Computed values

[PBEsol+D3] Cd1 Mg2 Se5 Zn2 (100) (I4̄m2, no. 119), film thickness 4.1 Å: calculated band gap = 2.6 eV
[vdW-DF-C09] CrRh (Cmmm): calculated band gap = 0.0 eV
[DFT-HSE06] orthorhombic SnS (Pnma, no. 62), Re substitutional on Sn, 1/16 substitution: calculated widest gap near the Fermi level = 0.513 eV, calculated gap between filled and empty levels = 0.513 eV, net spin moment of the cell = 1 μB [lab value: undoped SnS (orthorhombic, Pnma): band gap = 1.1 eV (approximate)]
[DFT-HSE06] Ca1 Pt4 Sn2 Y1 (P6̄m2, no. 187), Ag(Pt) defect (next to 3 Ca, 4 Pt, 3 Sn and 1 Y), 1 in every 16 substituted: density of states within about 0.4 eV of the Fermi level = 0.387 states/eV per atom
[DFT-PBEsol] Ge7 Sn5 (P3, no. 143), Al(Sn) defect (next to 1 Ge and 3 Sn), 1 in every 15 substituted: density of states within about 0.4 eV of the Fermi level = 0.143 states/eV per atom
[DFT-r2SCAN] Li3Ba2TaN4 (C2/c), (001) surface, 19.2 Å film: surface energy = 0.9 J/m²
[DFT-r2SCAN] Ti5Nb2 (C2/c), (001) surface, 13.4 Å film: work function = 3.5 eV
[DFT-PBEsol] Br3 Cs5 I2 (C2/m, no. 12), V(Br) (q = 0) defect (5-fold site), 30-atom supercell, referenced to the pure elements: formation energy = 4.0 eV
[DFT-HSE06] Au1 Ge1 La2 (110) (Fm3̄m, no. 225), film thickness 5.3 Å: work function = 2.9 eV
[HISS] Pd1 Ru5 Zr6 (001) (Immm, no. 71), film thickness 20.7 Å (remark: doubtful: it includes the strain energy of another functional's geometry): surface energy = 2.3 J/m²
[DFT-r2SCAN] Ba2 Mg1 Si4 Zn3 (P4̄m2, no. 115), K(Ba) defect, 1 in every 8 substituted (remark: doubtful): density of states within about 0.4 eV of the Fermi level = 0.244 states/eV per atom
[PBEsol+DMFT] Co1 Ga2 (100) (I4/mmm, no. 139), film thickness 4.0 Å: largest lasting moment of a d shell in the paramagnet = 0.238 μB, largest instantaneous moment of a d shell = 1.398 μB, mass enhancement of the quasiparticles = 1.284